Computed values

At the harmonic transition-state theory on optB88-vdW//rev-vdW-DF2 level, the reaction CH3CH2I* → C2H5* + I* on Rh(111) precovered with 1.9 acac per nm² (1.57 nm² cell, acac: acetylacetonate) (remark: the same calculation in rev-vdW-DF2 missed its lab check on clean surfaces' barriers) shows a 200 °C forward rate constant, log10(k/s⁻¹) of 8.5, a 300 °C forward rate constant, log10(k/s⁻¹) of 9.3, a 400 °C forward rate constant, log10(k/s⁻¹) of 9.8 and a base-10 logarithm of the per-site reverse rate constant in s⁻¹ at 300 °C and unit coverages of -2.9.
At the ωB97M-V/SMD//B3LYP-D4 level, the third transition state of the Ti-O cleavage reaction in the aqueous etching of TiO2 by H3PO4 (modeled with the Ti(OH)3-OTi(OH)3 cluster) (1 further explicit water, etchant at 1 mol/L, a path on which the metal first binds the new group; at this point: Ti-O forms) shows a WBI of the Ti–O bond to the leaving group of 0.67, an intrinsic atomic orbital partial charge on the central titanium atom of 1.55 e, an IAO charge on the leaving O of -0.77 e and a WBI(Ti–O, forming) of 0.07.
At the BEEF-vdW on rev-vdW-DF2 geometries level, an ordered monolayer of the carboxylic acid C12H24O2 (R-COOH → RCOO* + H*, R = undecyl, H* on a surface anion) on clean rutile TiO2(110) slab (3.49 molecules per nm², 2 per cell) (remark: not checked against measurements; sensitive to the slab's thickness) shows a SAM formation energy per molecule vs the unfunctionalized surface and gas-phase precursor (negative if exothermic) of -1.93 eV.
At the r2SCAN ΔSCF on r2SCAN+rVV10 geometries level, a C atom (bonded to 3 H and N; one of 3 alike) of intact adsorbed AlH3(NMe3) on clean Mo(110) (coverage 0.89 per nm²) (remark: not checked against measurements; at best metastable, as a reacted form is lower) shows an initial-state part of the C 1s shift (relative to C bonded to 3 H and N in gaseous AlH3(NMe3), after adding the adsorbate-free surface's work function) of 1.57 eV.